When the CoGa(110)/CaO(100) interface is calculated with r²SCAN+rVV10 (remark: this method failed a lab check: work of separation), the work per unit area to separate the interface into two free surfaces is 0.714 J m-2. We ran r²SCAN+rVV10 on the trigonal SiO2(01-11)/BeS(110) interface and found that its work per unit area to separate the interface into two free surfaces is 0.684 J m-2, its shortest distance across the interface is 1.49 angstrom and its interface dipole barrier is -0.758 eV. We ran r²SCAN+rVV10 on the α-W(111)/Rb2Te(111) interface (remark: this method failed a lab check: work of separation) and found that its work per unit area to separate the interface into two free surfaces is 0.671 J m-2. We ran r²SCAN+rVV10 on the KDyS2(10-14)/InP(110) interface and found that its work per unit area to separate the interface into two free surfaces is 0.648 J m-2, its shortest distance across the interface is 2.67 angstrom and its interface dipole barrier is -1.46 eV. When the InP(110)/CdTe(110) interface is calculated with r²SCAN+rVV10, the work per unit area to separate the interface into two free surfaces is 0.495 J m-2, the shortest distance across the interface is 2.49 angstrom and the interface dipole barrier is 0.156 eV. When the ZrPtGe(001)/Cs2Se3(110) interface is calculated with r²SCAN+rVV10 (remark: this method failed a lab check: work of separation), the work per unit area to separate the interface into two free surfaces is 1.40 J m-2. We ran r²SCAN+rVV10 on P63mc InN(11-20) on F-43m SiGe(110) and found that its work per unit area to separate the interface into two free surfaces is 2.40 J m-2, its shortest distance across the interface is 1.73 angstrom and its interface dipole barrier is -0.861 eV. We ran r²SCAN+rVV10 on the SnS(100)/SiGe(110) interface and found that its work per unit area to separate the interface into two free surfaces is 0.711 J m-2, its shortest distance across the interface is 2.16 angstrom and its interface dipole barrier is -0.879 eV. We ran r²SCAN+rVV10 on the YScO3(100)/Cu3NbS4(110) interface and found that its work per unit area to separate the interface into two free surfaces is 0.936 J m-2, its shortest distance across the interface is 1.88 angstrom and its interface dipole barrier is -1.87 eV. When the LaOBr(001)/Pb2ZrTiO6(110) [perovskite (100)] interface is calculated with r²SCAN+rVV10, the work per unit area to separate the interface into two free surfaces is 0.466 J m-2, the shortest distance across the interface is 2.94 angstrom and the interface dipole barrier is -0.729 eV. We ran r²SCAN+rVV10 on bilayer CoNiSe4 (remark: this method failed a lab check: work of separation) and found that its energy per unit area required to separate the layers is 0.653 J m-2. We ran r²SCAN+rVV10 on the Ca3Ti2O7(100)/InGaP2(001) [zincblende (100)] interface and found that its work per unit area to separate the interface into two free surfaces is 1.19 J m-2, its shortest distance across the interface is 1.89 angstrom and its interface dipole barrier is -2.47 eV.